Simulation summary

## the reaction NH3* → NH2* + H* on Ru(0001) precovered with 9.8 CH per nm², 1.02 nm² cell
harmonic transition-state theory on rev-vdW-DF2 results
remark: this method missed its lab check on clean surfaces' barriers; the barrier may be too high, as the path starts above the reactants' lowest state; any barrier to entering the layer is left out
log10 γ (reaction probability per gas-phase collision with the surface, no blocking by the layer, 300 °C): -4.1

## rutile tin(IV) oxide, Li_Sn defect
DD-RSH-CAM results
remark: a further charge may be stable
most positive thermodynamically stable charge state: 0.00 e
minimum stable charge state: -3 e

## Pd3Se2Tl2 (R-3m, no. 166), r2SCAN-relaxed structure
LAK + Boltzmann transport with a constant mean free path results
remark: the same calculation in r2SCAN missed its lab check
weak-field ordinary Hall coefficient at 295 K with the magnetic field along the a axis: -0.684 ×10⁻¹⁰ m³/C
normal Hall coefficient at 295 K in a weak magnetic field parallel to c (negative for n-type conduction): -2.75 ×10⁻¹⁰ m³/C
ordinary ⟨RH⟩ (295 K, B → 0, orientation average): -1.37 ×10⁻¹⁰ m³/C

## α-cristobalite SiO2(101) with a surface fluorine density of 4.9 nm⁻², etch step (*O)SiF3 + FNO(g) → *ONO + SiF4(g) (FNO breaking the last Si-O back bond; once the site has reacted with 2 HF), 1.63 nm² surface cell
transition-state theory on r2SCAN+rVV10 results
remark: this method missed its lab check on barriers; a lower path may exist
log₁₀ of the barrier-crossing rate (s⁻¹ per free site) from the gas phase at 25 °C and 1 Torr: -1.4
log₁₀ of the barrier-crossing rate (s⁻¹ per free site) from the gas phase at 250 °C and 1 Torr: -0.7
log₁₀ of the barrier-crossing rate (s⁻¹ per free site) from the gas phase at 600 °C and 1 Torr: -0.1
log10(k/s⁻¹) for barrier crossing from the adsorbed state at 25 °C: 1.0
log10(k/s⁻¹) for barrier crossing from the adsorbed state at 250 °C: 5.2
log10(k/s⁻¹) for barrier crossing from the adsorbed state at 600 °C: 7.5

## Si–N bond rupture upon H3PO4 attack on the silicon nitride model compound Si(NH2)F2-NHSiH3 in aqueous media, 3 additional explicit H₂O, etchant at 1 mol L⁻¹, associative reaction path
r2SCAN-D4/SMD//B3LYP-D4 results
remark: this method missed its lab check
G_rel of the 5th TS (Si-N bond scission, T = 25 °C, referenced to separated reactants): -33.5 kJ mol⁻¹
G(product complex) − G(separated reactants) at 25 °C: -69.4 kJ mol⁻¹

## amorphous In-Ga-Zn oxide (In:Ga:Zn = 2:1:2), O atom (of a hydroxyl; neighbours In at 2.21 Å (which has 5 O), In at 2.25 Å (6 O); H at 0.968 Å; 0.97 Å from the defect) at interstitial H (charge -1; as a hydroxyl; nearest metals In at 2.6 Å, In at 2.6 Å, Zn at 2.7 Å, Zn at 2.8 Å and Zn at 3.0 Å)
LAK on r2SCAN geometries results
remark: such values missed their lab check; a learned potential made the glass; it may ionize in a larger cell; metals trap two of the electrons, and in HSE06 such forms are almost never as stable as charge +1; includes a lasting rearrangement of the glass
¹⁷O quadrupole coupling constant (C_Q): -7.08 MHz
η (EFG): 0.09

## a-InGaZnO4 with a surface OH coverage of 6.9 per nm², reaction O-H* + Ru(tmm)(CO)3 → O-Ru(CO)3(tmm·H)* (Ru(tmm)(CO)3 = tricarbonyl(trimethylenemethane)ruthenium) at a full inhibitor layer of (dimethylamino)trimethylsilane (bound by SiMe3(NMe2) + H* → SiC3H9* + C2H7N; 3.4 per nm²), less one molecule per cell,, 1.16 nm² supercell
optB88-vdW//r2SCAN+rVV10 results
remark: not checked against measurements; one patch of a glass that a learned potential made; the slab has a lower form
reaction energy with the products still adsorbed, referenced to the separated reactants: 1.06 eV

## 2H-WS2 (P63/mmc) with N on 2.08% of the S sites (7.7×10²⁰ cm⁻³), bulk layered crystal, periodic array of neutral dopants, at the undoped r2SCAN+rVV10 lattice, no spin-orbit coupling
TASK on r2SCAN+rVV10 geometries results
remark: not checked against measurements
shift of the valence band maximum on doping, referenced to the host atomic cores: 0.186 eV
VBM spectral weight: 82 %
N character at the top of the valence band: 5.1 %
CBM energy of the doped crystal relative to the pristine CBM, after alignment at the host cores: 0.062 eV
CBM spectral weight: 94 %
atom-projected weight of N at the conduction band edge EC: 0.3 %

## amorphous SiBCN with 8 at.% H (Si28B24N54C8H10 model), reaction Si-N + H2 → Si-H + H-N of one molecule with one Si-N bond, at one 1.82 Å bond picked for a low transition state, with the attacked Si bonded to 4 N, and the leaving N to 1 B and 2 Si at angles of 78° and 136° to the bond, in the product
r2SCAN+rVV10 results
remark: the glass is a bond-switching model; other bonds change too; the molecule splits at another bond first
atoms-in-molecules (AIM) charge on the Si undergoing attack: 3.02 e
net Bader charge on the departing N: -2.10 e
Bader charge on the attacking H atom of the molecule: -0.67 e
q_Bader(transferred H): 0.44 e

## gas-phase dissociative ionization e⁻ + SnCl3(NHMe) → SnCl3 + NHMe⁺ (rearranged) + 2 e⁻
PBE0-D3(BJ)//ωB97X-D3(BJ) results
remark: not checked against measurements
Eth (thermochemical, 0 K): 8.67 eV

## gaseous cyclo[C(CH2CH3)CH2CH2CH2CH2CH]
PBE0-D3(BJ) results
d_min(C-H): 1.080 angstrom
longest C-H bond length: 1.10 angstrom
shortest C-C bond length: 1.330 angstrom
d_max(C-C): 1.52 angstrom

## C in place of one Ru atom 2.2 Å below the Ru/Si-terminated CsCl-type RuSi(110) surface, C relaxes off the site
r2SCAN+rVV10 on rescaled rev-vdW-DF2 geometries results
remark: the same calculation in rev-vdW-DF2 missed its lab check on pure metals; metastable, as the impurity lies lower away from the site
ΔE_sub for C replacing Ru, with μ(C) = E(CH4, gas) − 2 E(H2, gas) and μ(Ru) = E(solid Ru) per atom: 5.28 eV
segregation energy ΔE_seg referenced to a like site 4.2 Å beneath the surface (negative values favour this site): -0.25 eV